First-principles data

- zinc-blende GaAs (F-43m), interstitial Ti, charge +2, spin 1, about C3v symmetry, nucleus: As with 4 Ga at 2.38 to 2.47 Å, 5.05 Å from the atom with the most spin, mean of 3 alike: PBEsol on HSE06 geometries ⁷⁵As nuclear quadrupole coupling constant 49.5 MHz, Voronoi atomic spin population ρ 0.000 electrons